Computed values

Compound & Symmetry & Case & Functional & Remark & Result \\
\hline
trigermanium tetranitride & I4₁/amd & Co substituting for Ge (CoGe) (4-fold site), on 1 of 12 sublattice sites & vdW-DF2 & doubtful & substitution energy 1.91 eV \\
MgTe & F-43m & Ga substituting for Mg, 1 in 16 & SevenNet-l3i5 (machine-learned potential) & - & substitution energy 1.49 eV \\
Sc₅HfN₆ & C2/m & Mo substituting for Sc (MoSc) (site 1 of 3), on 1 of 15 sublattice sites & optPBE-vdW & - & electronic DOS in a window of about ±0.4 eV centered on the Fermi energy 0.166 states/eV per atom \\
Ir₂Sn₃(010) & C2/c & 12.0 Å thick film & GGA-PBEsol & - & surface energy γ 1.14 J m⁻² \\
CsNiC2N2Br & I4/mmm & neutral Ni-on-Br antisite, 28-atom cell, from the pure elements & r2SCAN+rVV10 & - & formation enthalpy 5.48 eV \\
Ag₈Cu & P3̄1m & neutral missing Ag atom (VAg) (next to 9 Ag and 3 Cu), in the copper-rich limit, using a cell of 27 atoms & r²SCAN & doubtful & formation enthalpy 0.83 eV \\
Rh₄NiZn(010) & C2/m & 15.7 Å thick film & r²SCAN & - & mean distance to the closest neighbouring atom 2.570 Å; slab thickness between the outermost nuclei 14.31 Å; minimum atomic pair distance r_min 2.508 Å \\
RuGeSi & P4/nmm & - & PET-OMAD-S (machine-learned potential) & - & lowest optical-branch frequency at the BZ center (negative for an imaginary mode) -62.89 cm⁻¹ \\
BaTaRhO₆ & P312 & - & AM05 & - & max. atomic spin moment ms 1.036 Bohr magnetons \\
GaAl₄PSb₄ & Imm2 & - & r²SCAN & - & formation energy from the elements -0.30 eV atom⁻¹ \\
V3Cr2Ru & P4/mmm & (101) surface, 5.5 Å film & GGA-PBEsol & - & work function Φ 4.07 eV \\
iron trigallide & P4₂/mnm & Re substituting for Ga (ReGa) (3-fold site), on 1 of 24 sublattice sites & r²SCAN & doubtful & substitution energy 2.49 eV \\
Ti₄FeNi & - & (110)-cut slab, around 8 Å in thickness & GGA-PBEsol & - & work function Φ 4.13 eV \\
Rb₂Cu₂HfTe₄ & C222 & Bi substituting for Te (BiTe), on 1 of 16 sublattice sites & PET-OMat-S (machine-learned potential) & - & substitution energy 1.88 eV \\
Y₄IrAg₃(110) & P4/mmm & 7.4 Å thick film & r2SCAN+rVV10 & - & work function Φ 3.40 eV \\
Mg₂Cr₂O₇(110) & C2/m & 14.8 Å thick film & r²SCAN & - & mean distance to the closest neighbouring atom 1.744 Å; slab thickness between the outermost nuclei 14.27 Å; minimum atomic pair distance r_min 1.622 Å \\
Hf₂Co₃Ge(101̄0) & P6₃/mmc & 12.9 Å thick film & HSE & - & electronic DOS in a window of about ±0.2 eV centered on the Fermi energy 0.498 states/eV per atom \\
Na₃GaH₆ & Fm3̄m & - & HSE & - & volume per atom 11.7 Å3/atom \\
spinel nickel orthogermanate & - & Se substituting for Ge (SeGe), on 1 of 8 sublattice sites & r²SCAN & - & cell length a 8.254 Å; ⟨d⟩ from the doped site to its 4 NNs 1.948 Å; atomic volume change ΔΩ/Ω0 1.166 % \\
Y2O2BrI & P4mm & Se substituting for Br, 1 in 4 & rVV10 & - & total spin moment per cell 1 Bohr magnetons \\
MnPdO₄ & C2/m & two-dimensional crystal, 1L & HISS & not the ground state & net spin moment 0.50 μ_B/atom \\
Ga₂AsBi(110) & I4̄2d & 14.9 Å thick film & HSE12s+SOC & - & conduction band minimum below the vacuum level 3.90 eV \\
CrIr₂Rh & P4/mmm & neutral Ir-on-Cr antisite (IrCr), 32-site supercell, all Δμ = 0 relative to the elemental phases & MACE-MPA-0 (machine-learned potential) & - & formation enthalpy 0.96 eV \\
Fe5Ir4 & I4/mmm & (110) surface, 11.0 Å film & r²SCAN & - & net spin moment 1.71 μ_B/atom \\